DFT results

Calculations on LiMg$_2$HgF$_8$ (Cmmm, No. 65) with r²SCAN yield a conduction-band effective mass of 11.00 m0.
Calculations on SrZr$_4$(PO$_4$)$_6$ (R$\bar{3}$, No. 148) with r²SCAN yield a conduction-band effective mass of 14.00 m0.
Calculations on K$_2$PdP$_2$S$_6$ (Pnma, No. 62) with r2SCAN+rVV10 yield a conduction-band effective mass of 3.60 m0.
Calculations on ZnNiCrO(PO$_4$)$_2$ (Pnma, No. 62) with r2SCAN+U yield a conduction-band effective mass of 11.00 m0.
With r²SCAN, we obtain for MgHg$_2$F$_6$ (P4$_2$/mnm, No. 136) a conduction-band effective mass of 0.47 m0.
With r2SCAN+U+rVV10, we obtain for Rb₂WBr₄Cl₂ (C2/m) a conduction-band effective mass of 4.70 m0.
As measured, CdS (P63mc) has an electron mass of 0.21 m_e (average weighted mass). With r2SCAN+rVV10, we obtain for CdS (I4/m) a conduction-band effective mass of 0.22 m0.
With r2SCAN+U, we obtain for RbUWO$_6$ (Imma, No. 74) a conduction-band effective mass of 1.00 m0.
With r2SCAN+U, we obtain for Ni$_2$Ge$_3$O$_8$ (C2/m, No. 12) a conduction-band effective mass of 0.41 m0.
Calculations on Nd2MoTe4O14 (P-1) with r²SCAN yield a conduction-band effective mass of 2.20 m0.
With r2SCAN+rVV10, we obtain for C$_8$H$_8$N$_2$O$_2$ (P$\bar{1}$, No. 2) a conduction-band effective mass of 6.60 m0.
Calculations on RbUBS4 (P21/m) with r²SCAN yield a conduction-band effective mass of 4.40 m0.